Simulation summary

Within HISS, V_O in amorphous Ga-Sn-Zn-O (Ga:Sn:Zn = 1:2:4 at. ratio) (remark: a learned potential made the glass; not checked against measurements) is found to have a standard deviation over sites of the lowest single-hop barrier (charge +2, the vacancy moves) of 0.40 eV.

Within LAK on r2SCAN geometries, a Zn atom (bonded to 4 O; 3.71 Å from the defect) at an O vacancy (charge 0; the missing O was bonded to 2 Ga and 1 Zn; nearest metals Ga at 1.3 Å, Ga at 1.5 Å, Zn at 2.6 Å, Zn at 3.1 Å and Zn at 3.1 Å) in amorphous Ga-Zn-O with Ga:Zn = 1:5 (remark: such values missed their lab check; a learned potential made the glass) is found to have a quadrupole coupling C_Q of ⁶⁷Zn of 23.2 MHz.

Within PBEsol with a finer k-mesh on r2SCAN+rVV10 geometries, a Pca2_1 Hf₀.₅Zr₀.₅O₂(111) ferroelectric capacitor with Pt(111) electrodes under short-circuit boundary conditions (6 cation planes thick, ordered alloy, fcc Pt strained to fit the film, abrupt single-domain model, polarization counted from cubic fluorite, polarized from bottom to top, with one O vacancy just under cation plane 2 from the bottom (by its place in the cubic fluorite), on a site that is fourfold in the bulk, one per 45 Å², neutral cell) (remark: not checked against measurements; an electrode reconstructed; includes a local reversal of the film's polarization) is found to have a vacancy formation energy (relative to O2 at 0 K, uncorrected) of 3.52 eV.

SiH(SiH₃)(OH)-SiH₃ + H₂O₂ + F⁻ in water, oxidation at the Si-Si bond (cluster model of silicon) (stepwise oxidation by 1 molar preassociated etchant with 3 added explicit waters) was studied in ωB97M-V/SMD//B3LYP-D4 (remark: this method missed its lab check; the change with temperature is unreliable), where its Gibbs energy barrier at 80 °C (largest rise from the reactants or any minimum reached first) equals 81.3 kJ/mol and its log10 of the Eyring rate per bond in s⁻¹ (80 °C, 1 mol/L of preassociated etchant) equals 0.8.

A Ga atom (bonded to 5 O at 1.87 to 2.04 Å) in amorphous In-Ga-O with In:Ga = 2:1 (pristine structure from quench run 4) was studied in r2SCAN with semicore states (remark: such values missed their lab check; a learned potential made the glass), where its quadrupole coupling C_Q of ⁷¹Ga equals 16.5 MHz.

the gas-phase dissociative ionization e⁻ + NbCl5(NHMe2) → NbCl4(NHMe2) + Cl⁺ + 2 e⁻ was studied in B2GP-PLYP-D3(BJ)//ωB97X-D3(BJ) (remark: not checked against measurements), where its thermochemical threshold energy at 0 K equals 15.91 eV.

Within HSE06 on r2SCAN geometries, Ge substituting for Al at the Sb core of a 90° Shockley partial in AlSb (aluminium antimonide) (F4̄3m) (Burgers vector 1/6⟨112⟩, line along ⟨110⟩, glide plane (111), core structure: glide set, with the double-period reconstruction, one defect per 17.5 Å of line) (remark: not checked against measurements; includes the potential of a charged line, which depends on the cell) is found to have a transition level above the bulk valence band (+1/-1, at the core) of 0.61 eV and a transition level above the bulk valence band (-1/-2, at the core) of 0.81 eV.

Within RPBE ΔSCF on r2SCAN+rVV10 geometries, an N atom (bonded to 2 C and Hf, and to Ru of the surface; one of 3 alike) of intact adsorbed HfCp(NMe2)3 on adsorbate-free Ru(0001) (θ = 0.99 nm⁻²) (remark: not checked against measurements) is found to have a core-level N 1s binding-energy shift (relative to N bonded to 2 C and Hf in gaseous HfCp(NMe2)3, a mean over 3 such atoms, after adding the adsorbate-free surface's work function) of 1.00 eV.

A free-standing 0.62 nm thick (110) film of CoSi (P213) (12 atomic layers, both faces Si-terminated and cut 0.58 Å above the next Co/Si layer, with 3.7 Cl atoms/nm² adsorbed in an ordered layer on the top face) was studied in PBEsol on rescaled r2SCAN geometries (remark: not checked against measurements), where its adsorption energy per Cl atom (against ½ Cl2, negative if bound, without zero-point energy) equals -2.06 eV.

zinc blende Al₀.₇₅Sc₀.₂₅N with compensating cation and N vacancies on 2.08% and 2.08% of their respective sites (stress-free, Al₃₅Sc₁₂N₄₇ SQS supercell, one configuration) was studied in r2SCAN+rVV10 (remark: not checked against measurements), where its energy relative to the wurtzite phase equals 125.1 meV per formula unit.

an extra Pd atom in amorphous ZrB2 (relaxed from the largest voids, mean over sites) was studied in PBEsol on r2SCAN geometries (remark: not checked against measurements; a learned potential made the glass), where its solution energy (against bulk Pd) equals -0.60 eV.

Y replacing Al neighboring Ge replacing Al in 2H-aluminium nitride (charge 0, spin 1/2, about C1 symmetry, nucleus: Al with 4 N at 1.83 to 1.91 Å, 3.19 Å from the atom with the most spin) was studied in PBEsol on HSE06 geometries (remark: this charge is never the stable one; the isotropic part lacks core polarization), where its isotropic ²⁷Al hyperfine coupling a equals 14.7 MHz and its axial ²⁷Al hyperfine coupling b (A∥ = a + 2b) equals 1.25 MHz.

DB_As (back bonds to two Ga and one In) near the interface of Al₂O₃ with (110)-oriented In₀.₅Ga₀.₅As (1.1 Å into the In0.5Ga0.5As from interface 2, the lower (110) face of In0.5Ga0.5As against Al2O3, total charge 0, reaction: As-H → bare As + H in a nearby bond) was studied in RPBE (remark: one path at one site in one model; the products have a lower arrangement; not checked against measurements), where its reverse barrier equals 0.28 eV and its reaction energy (final less initial state) equals 0.48 eV.

Within HSE06 ΔSCF on r2SCAN geometries, a Ga atom (with a share of the trapped electrons; neighbours O at 1.90, 1.99, 2.02 and 2.04 Å; nearest metal In at 2.85 Å; 1.82 Å from the defect) at an O vacancy (charge 0; the missing O was bonded to 1 In and 2 Ga; nearest metals In at 1.4 Å, Ga at 1.8 Å, Ga at 2.3 Å, In at 3.5 Å and In at 3.5 Å) in In-Ga-Zn oxide (amorphous, 3:1:1 metal atomic ratio) (remark: not checked against measurements; a learned potential made the glass; it may ionize in a larger cell) is found to have a core-level Ga 2p binding-energy shift (relative to its element's mean in the defect-free film) of -0.61 eV.

The band of the in-plane vibration of H bonded to three Ir (the higher in wavenumber of 2 such; one mode per cell) at the reacting site after the step SiHMe3 → SiMe3* + H* on adsorbate-free Ir(111) (simulation cell of 1.0 nm²) was studied in rev-vdW-DF2 (remark: not checked against measurements; the product may have lower forms), where its infrared intensity (per cell, field normal to the surface) equals 0.0 km/mol.

perovskite SrHfO3 with 1 Ge for Hf in 8 formula units (stress-free, space group R-3, pseudocubic axes a ≤ b ≤ c, single domain at 0 K and fixed strain) was studied in r2SCAN+rVV10 with PBEsol's Born charges and ε∞ (remark: not checked against measurements; functionals give different space groups), where its permittivity between fields of ±1 MV/cm (along c) equals 31.0, its polarization induced by 1 MV/cm (along c) equals 2.66 μC/cm² and its energy density stored at 1 MV/cm (along c) equals 1.33 J/cm³.

Within r2SCAN with a full core hole, an O atom (of a hydroxyl; neighbours Zn at 2.05 Å (which has 4 O), Ga at 2.08 Å (5 O), Zn at 2.15 Å (4 O); H at 0.978 Å; 0.98 Å from the defect) at interstitial H (charge +1; as a hydroxyl; nearest metals Zn at 2.4 Å, Ga at 2.4 Å, Zn at 2.4 Å, Ga at 2.6 Å and Zn at 3.0 Å) in amorphous Ga-Zn oxide (Ga:Zn = 1:1) (remark: such values missed their lab check; a learned potential made the glass) is found to have a shift of the onset of the O K-edge absorption (relative to the same atom without the defect) of 1.65 eV and a shift of the centroid of the O K-edge absorption (relative to the same atom without the defect) of 0.51 eV.

Within r2SCAN+rVV10//rev-vdW-DF2, the reaction Mo(PhEt)2* → Mo(cyclo[C(CHCH3)CHCHCHCHCH])(PhEt)* + H* on Mo(110) precovered with 9.1 CO per nm² (1.75 nm² cell, PhEt: ethylbenzene) (remark: the same calculation in rev-vdW-DF2 missed its lab check on clean surfaces' barriers; any barrier to entering the layer is left out) is found to have an energy of the transition state relative to the gas-phase reactant of -1.77 eV.

An O atom (bonded to 4 In; 2.44 Å from the defect) at two interstitial H from a split H2 (charge 0; as one H on metal and a hydroxyl; the metals nearest to either H are In at 1.9 Å, In at 2.4 Å, Ga at 2.4 Å, In at 2.5 Å and In at 2.9 Å) in amorphous In-Ga-O with In:Ga = 3:1 was studied in HSE06 on r2SCAN geometries (remark: such values missed their lab check; a learned potential made the glass), where its quadrupole coupling C_Q of ¹⁷O equals 2.61 MHz.

a shorted FeCAP made of (001)-oriented Pca21 HfO₂ and Mo(110) electrodes (8 cation planes thick, bcc Mo strained to fit the film, abrupt single-domain model, polarization counted from cubic fluorite, with 1/2 H added for each outermost cation at its top interface, at the bottom electrode) was studied in PBEsol on r2SCAN+rVV10 geometries (remark: the same calculation in r2SCAN+rVV10 missed its lab check; includes any change in the interface's bonding), where its change in the electron barrier on polarization switching (pointing away from the electrode minus toward it) equals -0.42 eV.

A C atom (in C4H10Al; bonded to 2 H, C and Al; one of 2 alike) of the adsorbed product of the step AlEt3 → AlEt2* + Et* on bare TiN (100) substrate (θ = 0.86 nm⁻²) was studied in r2SCAN on r2SCAN+rVV10 geometries (remark: the product may have lower forms), where its Bader charge of C (ground state) equals -0.66 e, its Bader charge of C (with the core hole, counting its charge) equals -1.31 e and its adsorbate's gain of Bader electrons with the core hole (which overstates the charge transfer) equals 0.65.

the reactant complex of the gas-phase protolysis Sc(Me-amd)Cp2 + HCl → Sc(Me-amd)CpCl + CpH (singlet; Me-amd: N,N'-dimethylacetamidinate) was studied in r2SCAN-D4//ωB97X-D3(BJ) (remark: not checked against measurements), where its enthalpy at 298 K relative to the separated reactants equals -40.8 kJ/mol.

substitutional Zn on an Al site near the amorphous Al₂O₃/amorphous InGaZnO₄ interface (z = 0.0 Å into a-InGaZnO₄ (z = 0 at interface 1), bonding neighbors: 5 O) was studied in DFT-r2SCAN (remark: one site in one model; shallow levels aren't counted), where its stable charge with the Fermi level at the VBM of amorphous InGaZnO4 equals 1 e and its stable charge with the Fermi level at the CBM of amorphous InGaZnO4 equals -1 e.

Within ωB97X-D3(BJ), gaseous NbPhF4⁺ (doublet, cation of: tetrafluoro(phenyl)niobium) is found to have a largest F-Nb-F angle of 162 degrees.